DFT results

- isolated system of one neutral nickel atom and one neutral rhenium atom, collision: head-on, energy: CM frame, electronic state: lowest found: scalar-relativistic Hartree-Fock (remark: not checked against measurements) minimum internuclear distance at a collision energy of 300 eV 0.857 Å, minimum internuclear distance at a collision energy of 1000 eV 0.648 Å, minimum internuclear distance at a collision energy of 3000 eV 0.4734 Å
- an isolated pair of neutral Ge and Rb atoms, lowest electronic state found, head-on collision, by centre-of-mass energy: scalar-relativistic MP2 (remark: not checked against measurements) minimum internuclear distance at a collision energy of 1 eV 2.279 Å, minimum internuclear distance at a collision energy of 3 eV 2.058 Å, minimum internuclear distance at a collision energy of 10 eV 1.713 Å, minimum internuclear distance at a collision energy of 30 eV 1.410 Å, minimum internuclear distance at a collision energy of 100 eV 1.094 Å, minimum internuclear distance at a collision energy of 300 eV 0.833 Å
- isolated Xe⁰–Xe⁰ atom pair, collision: head-on, energy: CM frame, electronic state: lowest found: scalar-relativistic CCSD(T) (remark: the same calculation in r2SCAN missed its lab check on noble gases' repulsion below 80 eV) minimum internuclear distance at a collision energy of 1 eV 3.015 Å, minimum internuclear distance at a collision energy of 3 eV 2.650 Å, minimum internuclear distance at a collision energy of 10 eV 2.218 Å, minimum internuclear distance at a collision energy of 30 eV 1.808 Å, minimum internuclear distance at a collision energy of 100 eV 1.380 Å, minimum internuclear distance at a collision energy of 300 eV 1.050 Å
- isolated system of one neutral carbon atom and one neutral mercury atom, collision: head-on, energy: CM frame, electronic state: lowest found: scalar-relativistic PBE0 (remark: not checked against measurements) minimum internuclear distance at a collision energy of 1 eV 1.667 Å, minimum internuclear distance at a collision energy of 3 eV 1.544 Å, minimum internuclear distance at a collision energy of 10 eV 1.344 Å, minimum internuclear distance at a collision energy of 30 eV 1.125 Å, minimum internuclear distance at a collision energy of 100 eV 0.875 Å, minimum internuclear distance at a collision energy of 300 eV 0.666 Å
- isolated system of one neutral scandium atom and one neutral rhodium atom, collision: head-on, energy: CM frame, electronic state: lowest found: scalar-relativistic r2SCAN (remark: not checked against measurements) minimum internuclear distance at a collision energy of 1000 eV 0.587 Å, minimum internuclear distance at a collision energy of 3000 eV 0.4024 Å
- isolated system of one neutral fluorine atom and one neutral arsenic atom, collision: head-on, energy: CM frame, electronic state: lowest found: scalar-relativistic LDA (remark: not checked against measurements) minimum internuclear distance at a collision energy of 1 eV 1.296 Å, minimum internuclear distance at a collision energy of 3 eV 1.256 Å, minimum internuclear distance at a collision energy of 10 eV 1.163 Å, minimum internuclear distance at a collision energy of 30 eV 1.025 Å, minimum internuclear distance at a collision energy of 100 eV 0.831 Å, minimum internuclear distance at a collision energy of 300 eV 0.624 Å
- isolated system of one neutral strontium atom and one neutral lanthanum atom, collision: head-on, energy: CM frame, electronic state: lowest found: scalar-relativistic PBE0 (remark: not checked against measurements) minimum internuclear distance at a collision energy of 1000 eV 0.702 Å, minimum internuclear distance at a collision energy of 3000 eV 0.4995 Å
- isolated system of one neutral silicon atom and one neutral strontium atom, collision: head-on, energy: CM frame, electronic state: lowest found: scalar-relativistic PBE0 (remark: not checked against measurements) minimum internuclear distance at a collision energy of 1000 eV 0.515 Å, minimum internuclear distance at a collision energy of 3000 eV 0.3376 Å
- an isolated pair of neutral C and Sr atoms, lowest electronic state found, head-on collision, by centre-of-mass energy: scalar-relativistic r2SCAN (remark: not checked against measurements) minimum internuclear distance at a collision energy of 1 eV 1.617 Å, minimum internuclear distance at a collision energy of 3 eV 1.484 Å, minimum internuclear distance at a collision energy of 10 eV 1.273 Å, minimum internuclear distance at a collision energy of 30 eV 1.059 Å, minimum internuclear distance at a collision energy of 100 eV 0.824 Å, minimum internuclear distance at a collision energy of 300 eV 0.601 Å
- isolated system of one neutral calcium atom and one neutral silver atom, collision: head-on, energy: CM frame, electronic state: lowest found: scalar-relativistic LDA (remark: not checked against measurements) minimum internuclear distance at a collision energy of 1000 eV 0.590 Å, minimum internuclear distance at a collision energy of 3000 eV 0.4025 Å
- an isolated pair of neutral Mo and Te atoms, lowest electronic state found, head-on collision, by centre-of-mass energy: scalar-relativistic r2SCAN (remark: not checked against measurements) minimum internuclear distance at a collision energy of 1 eV 2.009 Å, minimum internuclear distance at a collision energy of 3 eV 1.925 Å, minimum internuclear distance at a collision energy of 10 eV 1.756 Å, minimum internuclear distance at a collision energy of 30 eV 1.534 Å, minimum internuclear distance at a collision energy of 100 eV 1.236 Å, minimum internuclear distance at a collision energy of 300 eV 0.963 Å
- isolated system of one neutral phosphorus atom and one neutral cadmium atom, collision: head-on, energy: CM frame, electronic state: lowest found: scalar-relativistic LDA (remark: not checked against measurements) minimum internuclear distance at a collision energy of 1000 eV 0.550 Å, minimum internuclear distance at a collision energy of 3000 eV 0.3742 Å
- isolated system of one neutral strontium atom and one neutral bismuth atom, collision: head-on, energy: CM frame, electronic state: lowest found: scalar-relativistic PBE0 (remark: not checked against measurements) minimum internuclear distance at a collision energy of 300 eV 0.997 Å, minimum internuclear distance at a collision energy of 1000 eV 0.738 Å, minimum internuclear distance at a collision energy of 3000 eV 0.534 Å
- isolated system of one neutral beryllium atom and one neutral xenon atom, collision: head-on, energy: CM frame, electronic state: lowest found: scalar-relativistic PBE0 (remark: not checked against measurements) minimum internuclear distance at a collision energy of 1 eV 2.382 Å, minimum internuclear distance at a collision energy of 3 eV 1.932 Å, minimum internuclear distance at a collision energy of 10 eV 1.524 Å, minimum internuclear distance at a collision energy of 30 eV 1.202 Å, minimum internuclear distance at a collision energy of 100 eV 0.857 Å, minimum internuclear distance at a collision energy of 300 eV 0.605 Å
- isolated system of one neutral antimony atom and one neutral thallium atom, collision: head-on, energy: CM frame, electronic state: lowest found: scalar-relativistic Hartree-Fock (remark: not checked against measurements) minimum internuclear distance at a collision energy of 300 eV 1.044 Å, minimum internuclear distance at a collision energy of 1000 eV 0.779 Å, minimum internuclear distance at a collision energy of 3000 eV 0.572 Å
- an isolated pair of neutral Sb and Cs atoms, lowest electronic state found, head-on collision, by centre-of-mass energy: scalar-relativistic MP2 (remark: not checked against measurements) minimum internuclear distance at a collision energy of 1000 eV 0.749 Å, minimum internuclear distance at a collision energy of 3000 eV 0.536 Å
- isolated system of one neutral fluorine atom and one neutral zinc atom, collision: head-on, energy: CM frame, electronic state: lowest found: scalar-relativistic PBE0 (remark: not checked against measurements) minimum internuclear distance at a collision energy of 1000 eV 0.403 Å, minimum internuclear distance at a collision energy of 3000 eV 0.2607 Å
- isolated system of one neutral technetium atom and one neutral tellurium atom, collision: head-on, energy: CM frame, electronic state: lowest found: scalar-relativistic MP2 (remark: not checked against measurements) minimum internuclear distance at a collision energy of 1 eV 1.940 Å, minimum internuclear distance at a collision energy of 3 eV 1.868 Å, minimum internuclear distance at a collision energy of 10 eV 1.710 Å, minimum internuclear distance at a collision energy of 30 eV 1.501 Å, minimum internuclear distance at a collision energy of 100 eV 1.226 Å, minimum internuclear distance at a collision energy of 300 eV 0.964 Å
- isolated system of one neutral helium atom and one neutral iodine atom, collision: head-on, energy: CM frame, electronic state: lowest found: scalar-relativistic PBE0 (remark: not checked against measurements) minimum internuclear distance at a collision energy of 1 eV 1.963 Å, minimum internuclear distance at a collision energy of 3 eV 1.628 Å, minimum internuclear distance at a collision energy of 10 eV 1.264 Å, minimum internuclear distance at a collision energy of 30 eV 0.969 Å, minimum internuclear distance at a collision energy of 100 eV 0.699 Å, minimum internuclear distance at a collision energy of 300 eV 0.4747 Å
- isolated system of one neutral iron atom and one neutral xenon atom, collision: head-on, energy: CM frame, electronic state: lowest found: scalar-relativistic r2SCAN (remark: not checked against measurements) minimum internuclear distance at a collision energy of 1000 eV 0.623 Å, minimum internuclear distance at a collision energy of 3000 eV 0.4474 Å
- an isolated pair of neutral H and Pb atoms, lowest electronic state found, head-on collision, by centre-of-mass energy: scalar-relativistic PBE0 (remark: not checked against measurements) minimum internuclear distance at a collision energy of 300 eV 0.3871 Å, minimum internuclear distance at a collision energy of 1000 eV 0.2305 Å, minimum internuclear distance at a collision energy of 3000 eV 0.1341 Å
- isolated system of one neutral titanium atom and one neutral selenium atom, collision: head-on, energy: CM frame, electronic state: lowest found: scalar-relativistic MP2 (remark: not checked against measurements) minimum internuclear distance at a collision energy of 3000 eV 0.3773 Å
- isolated system of one neutral rhodium atom and one neutral thallium atom, collision: head-on, energy: CM frame, electronic state: lowest found: scalar-relativistic Hartree-Fock (remark: not checked against measurements) minimum internuclear distance at a collision energy of 1000 eV 0.751 Å, minimum internuclear distance at a collision energy of 3000 eV 0.551 Å
- isolated system of one neutral aluminum atom and one neutral cobalt atom, collision: head-on, energy: CM frame, electronic state: lowest found: scalar-relativistic r2SCAN (remark: not checked against measurements; r2SCAN's free Co atom has a configuration that isn't the lowest in CCSD(T)) minimum internuclear distance at a collision energy of 1 eV 1.640 Å, minimum internuclear distance at a collision energy of 3 eV 1.535 Å, minimum internuclear distance at a collision energy of 10 eV 1.343 Å, minimum internuclear distance at a collision energy of 30 eV 1.113 Å, minimum internuclear distance at a collision energy of 100 eV 0.875 Å